Formula, Space group, System, Functional, Remark, Result, experiment
tetragonal KNbO3, -, "point defect Cl_O (6-fold site), 1 in 24", PBE+D2, doubtful: it includes the strain energy of another functional's geometry, ΔE_sub 3.33 eV, -
CoNiSi4 (cobalt nickel silicide), R-3m, -, DFT (PBEsol), -, V/N 12.6 Å³ per atom, -
Sn2GeSiO8, Imm2, -, DFT (PBEsol), -, unit cell dimension a 6.437 Å; cell length b 6.470 Å; cell parameter along the c axis 5.999 Å, -
LiYS2, R-3m, "(11-20) surface, 7.7 Å film", DFT (PBE), doubtful: it includes the strain energy of another functional's geometry, surface energy per unit area 0.82 J/m², -
Fe2TeSO8F2, C2, -, SevenNet-0 (machine-learned potential), not the ground state, polycrystalline shear wave velocity 2.754 km s⁻¹; θ_D^el 381.1 K, -
CsYCdTe2Se, Cmcm, -, rSCAN, -, theoretical energy band gap 1.95 eV, -
Sb4S3Te3, -, "neutral point defect Va_Te (6-fold site) in a sheet, 20-atom cell", HSE06@PBE, -, electron affinity 4.34 eV, -
bcc Nb, -, "(111)-oriented surface, 9.4 Å film", DFT (PBEsol), -, surface energy per unit area 2.69 J/m², "Nb (Im-3m): mean surface energy 2.21 J/m² (at melting point, in vacuum, zero creep)"
Na-Tl compound NaTl, Fd-3m, -, DFT (PBEsol), -, unit cell dimension a 7.449 Å; ρ_calc 7.308 g/cm^3; average nearest-neighbor distance 3.225 Å; shortest interatomic distance d_min 3.225 Å, a = 7.448 Å (B32)
Hf4ZrCN4, R3m, "point defect As_N (site 4 of 4), 6.25% As", DFT (PBE), -, DOS within ~0.4 eV of E_F 0.294 states/eV per atom, -
InH2F, P4/mmm, -, DFT (r2SCAN), -, DOS within ~0.4 eV of E_F 0.049 states/eV per atom, -
Ge2Sc2Se2Te3, Cm, "(010)-oriented surface, 5.7 Å film", hybrid DFT (HSE06), -, ionization potential (IP) 5.12 eV, -
V2AlC MAX phase, -, "(10-10)-oriented surface, 12.6 Å film", DFT (PBE), -, DOS within ~0.2 eV of E_F 0.751 states/eV per atom, -
GeO2, I4_1/amd, "(001)-oriented surface, 9.1 Å film", DFT (PBEsol), -, average nearest-neighbor distance 1.887 Å; z_max − z_min of the slab's atomic positions 7.814 Å; shortest interatomic distance d_min 1.868 Å, -
CrF2 (chromium fluoride), P2_1/c, "point defect O_F, under -1.2% of biaxial strain in the (100) plane, 6.25% O", DFT (PBEsol), -, total spin magnetic moment of the cell 31 Bohr magnetons; maximum site-projected spin moment 3.029 Bohr magnetons, -
SnHf3O8 (tin hafnium oxide), Immm, "(001)-oriented surface, 3.4 Å film", DFT (PBEsol), -, average nearest-neighbor distance 2.033 Å; z_max − z_min of the slab's atomic positions 2.561 Å; shortest interatomic distance d_min 2.017 Å, -
HfGa2-type TiAl2, -, "(001)-oriented surface, 12.1 Å film", DFT (PBE), -, electron work function 4.43 eV, -
HfZrBr2Cl6, P1, -, PET-OMAD-S+D3(BJ) (machine-learned potential), -, incompressibility 14 GPa, -
MnP-type NiSi, -, "(001)-oriented surface, 8.4 Å film", DFT (PBEsol), -, electron work function 4.59 eV, NiSi (Pnma): work function 4.82 eV
Fe3NiB2 (iron nickel boride), Fmm2, "(110)-oriented surface, 3.5 Å film", DFT (LDA), -, electron work function 4.83 eV, -
Cu2InGaO4 (copper indium gallium oxide), P-3m1, "neutral point defect In_i, 32-atom cell, from the pure elements", DFT (PBEsol), -, formation energy E_f 3.09 eV, -
CuAu-ordered Ga2SbAs, P-4m2, -, DFT (PBEsol), -, V/N 25.6 Å³ per atom, -
SnCN2H5IBr2, Pm, -, DFT (LDA), -, formation energy from the elements -0.63 eV/atom, -
YSc5N6, P2/m, "neutral Sc vacancy (site 1 of 3), 24-atom cell", DFT (PBEsol), "doubtful: the moment doesn't fit the electron count, so bands are partly filled on this k-mesh", total spin magnetic moment of the cell 0.527 Bohr magnetons; maximum site-projected spin moment 0.061 Bohr magnetons, -
Sn2SiGe3, Cm, "(010)-oriented surface, 4.3 Å film, hydrogen-capped", DFT (PBEsol), -, ionization potential (IP) 4.95 eV, -
WMoN2, P63/mmc, "neutral Mo vacancy, 32-atom cell", DFT (PBE), -, average displacement of first-nearest-neighbor atoms away from the defect site 0.004 Å; max. displacement of host atoms 0.092 Å, -
MnHfO3 (manganese hafnium oxide), R3c, "point defect Au_Mn, 1 in 8", r2SCAN+rVV10, doubtful: it includes the strain energy of another functional's geometry, ΔE_sub 4.74 eV, -
InGaSc2O6 (indium gallium scandium oxide), Cm, -, SCAN, -, CBM effective mass 0.40 m0, -
Ba4HfSnPb2O12, I4/mmm, -, MACE-MPA-0+D3(BJ) (machine-learned potential), doubtful: the cell and its end members may not have kept one structure, ΔE_mix vs. P4/mmm Ba2HfPbO6 and P4/mmm Ba2SnPbO6 -6.013 meV/atom, -
Al2TaNbO8 (aluminum tantalum niobium oxide), Pnc2, -, DFT (r2SCAN), -, theoretical largest gap near E_F 3.448 eV; theoretical occupied-unoccupied gap 3.448 eV, -
tetragonal SiS2, I-42d, "point defect As_S, 25% As", HSE06@PBE, doubtful, theoretical occupied-unoccupied gap 1.215 eV, -
Ca-Ag compound CaAg, -, "(001) surface slab, about 14 Å thick, with Zn for the outermost Ag", DFT (PBEsol), -, average nearest-neighbor distance 2.902 Å; thickness excluding van der Waals radii 11.38 Å; distance from a substituted site to the nearest host atom in the film 2.656 Å, -